r2SCAN+rVV10 run on Sr2AlOsO6 [C2] finished: atomic volume = 11.5 A^3/atom
r²SCAN run on Li2HgO2 [Amm2] finished: magnetic moment = 0.00 μB/atom
GGA-PBEsol run on K4CrSe2Cl3 [R-3m], compare: mixture finished: electronic band gap from the PBE functional revised for solids (PBEsol) = 0.88 eV
r2SCAN+rVV10 run on Ni2Mn3V3O12 [P1] finished: atomic volume = 9.8 A^3/atom
r2SCAN+rVV10 run on Eu4I5Br3 [Pm] finished: crystal density = 6.20 g/cm^3, formation energy ΔE_cp relative to the most competing phases = 11 meV per atom, cohesion energy = 3.82 eV/atom
r2SCAN linear response, Monte Carlo run on SrReO3 [Pnma] finished: T_N (linear response) = 1073 K
HSE run on ZnCrF5 [C2/c] finished: theoretical minimum direct energy gap = 5.32 eV
r2SCAN+rVV10 run on MoTeSe [R3m] finished: magnetic moment = 0.00 μB/atom
r²SCAN run on Mo3Se2S4 [Cmcm] finished: theoretical E_gap = 1.14 eV
r²SCAN run on K4Cd2SnAs4 [I-42m] finished: crystal density = 3.96 g/cm^3, formation energy ΔE_cp relative to the most competing phases = 37 meV per atom, cohesion energy = 2.36 eV/atom
r²SCAN run on Cs3AgF4 [Pm-3m] finished: crystal density = 4.97 g/cm^3, formation energy ΔE_cp relative to the most competing phases = 153 meV per atom, cohesion energy = 3.35 eV/atom
HSE run on BaBeGeO4 [Cm] finished: theoretical E_gap = 5.80 eV
r²SCAN run on LiMnN [P42/mmc] finished: magnetic moment = 0.00 μB/atom
r2SCAN+rVV10 run on MnFeO3(OH) [Pm] finished: bulk modulus K = 186 GPa
r²SCAN run on FrCs4AgBi2 [R-3m], temperature: 300, doping: 20 finished: theoretical E_g with SOC (negative values indicate band overlap) = 0.60 eV
HSE run on MgHfN2 [R-3m] finished: theoretical E_gap = 2.17 eV